* Ba₂SrZr₃O₉ in Cmmm, at p = 5 GPa: DFT (r2SCAN) lattice constant a 5.870 Å, lattice constant b 17.59 Å, lattice constant c 4.148 Å, density 6.049 g/cm³, mean distance to the nearest neighbour 2.239 Å, mean distance from the Zr site to its 6 nearest neighbours 2.074 Å